Simulation summary

Calculations on InGaWO6 (P-31c) (-1.5% uniaxial strain along [0001], other dimensions held) with DFT-r2SCAN yield a strain energy per atom of 2.111 meV/atom and a uniaxial stress (tension positive) of -3.467 GPa.

With r2SCAN+rVV10, we obtain for tetragonal Al4RuCr3 (P4/mmm) a formation energy per atom of -0.30 eV atom⁻¹.

Calculations on tetragonal ReRb2CsO4 (I-42m) with SCAN yield a CBM effective mass of 0.98 m0.

With DFT-r2SCAN, we obtain for trigonal Ni2Co7 (P-31m) an isotropic aggregate VS of 3.275 km/s and a ΘD (elastic) of 494.9 K.

With optB88-vdW, we obtain for hexagonal niobium(IV) selenide (NbSe2) (P63/mmc) (remark: doubtful: it includes the strain energy of another functional's geometry) a formation energy per atom of -0.86 eV atom⁻¹.

With DFT-r2SCAN, we obtain for tetragonal Zr3Ba4Se10 (I4/mmm) an average volume per atom of 30.1 A^3/atom.

Calculations on monoclinic BiAs7Te12 (Pm) with r2SCAN+D3(BJ) (remark: doubtful: the gap is so narrow that the bands may be inverted) yield a directionally averaged hole effective mass (harmonic mean) of 0.224 m0.

With PET-MAD-S 1.6 (machine-learned potential), we obtain for Na2ZnSiSe4 (I-4) (at 2 GPa) a C11 of 79.56 GPa, a C12 of 33.47 GPa, a C13 of 33.79 GPa, a C33 of 32.70 GPa and a C44 of 19.28 GPa.

With DFT-PBEsol, we obtain for Ca3Mg2Au2P4 (P-3m1) a bulk modulus B0 of 71 GPa.

Calculations on tetragonal Ag4LaBa3 (P4/mmm) with HSE12s yield a computed VBM–CBM gap of 0.00 eV.

With DFT-HSE06, we obtain for tetragonal Al4Ga2AuLa (P4/mmm) a DOS within ~0.2 eV of EF of 0.185 states/eV per atom.

Calculations on hexagonal AlCr4N3 (P63/mmc) (on the lattice of Ti4AlN3) with DFT-r2SCAN yield an average nearest-neighbor distance of 2.159 Å and a mean first-shell distance ⟨R⟩ for the Cr site of 2.103 Å.

With DFT-HSE06, we obtain for monoclinic TaLa2NaO6 (P21/c) (-1.5% biaxial strain in the (001) plane) a length of lattice vector a of 5.597 Å, a cell parameter along the b axis of 5.882 Å, a length of lattice vector c of 10.01 Å, a crystallographic density Dx of 6.984 g/cm^3, an average nearest-neighbor distance of 2.085 Å and a minimum first-shell distance around O of 1.970 Å.

Calculations on CaSrSTe (R3m) with DFT-r2SCAN yield a C13 of 29.48 GPa, a C33 of 77.72 GPa, a C44 of 36.32 GPa, a Poisson's ratio (Hill) of 0.232, a longitudinal sound velocity vl (polycrystalline) of 4.601 km/s and an isotropic aggregate VS of 2.718 km/s.

With PET-MAD-S 1.6 (machine-learned potential), we obtain for a free-standing 2D crystal of Sn2SSe (+2.25% biaxial strain in its plane) (remark: doubtful: it relaxed to a cell whose proportions differ from the given one's by over 8%) a strain energy per atom of 5.468 meV/atom and an average in-plane stress σ2D (+ tensile, − compressive) of 0.786 N/m.

In the lab, Si0.5Ge0.5 (alloy, amorphous) shows an optical gap of 1.43 eV (film, hydrogenated a-Si,Ge:H, about 50 at.% Ge, magnetron sputtered, Tauc plot). With r2SCAN-L, we obtain for trigonal SiGe (P-3m1) a computed VBM–CBM gap of 0.68 eV.